DFT results

| Compound | Case | Functional | Remark | Nearest-neighbour distance from the molecule's H to surface O [angstrom] | Height of the precursor Zr atom above the topmost heavy atom of the undisturbed layer [angstrom] | sum of the Bader net atomic charges over the adsorbed molecule [e] |
|---|---|---|---|---|---|---|
| amorphous SiO2 film surface with an areal OH density of 4.1/nm² | tetrakis(dimethylamido)zirconium adsorbed on a full inhibitor layer of bis(dimethylamino)dimethylsilane (bound by SiMe2(NMe2)2 + H* → SiC4H12N* + C2H7N; 2.1 per nm²), less one molecule per cell,, 1.45 nm² of surface per supercell | r²SCAN+rVV10 | one patch of a glass that a learned potential made; the reference layer relaxed to a lower form; the slab has a lower form | 2.41 | 0.4 | 0.02 |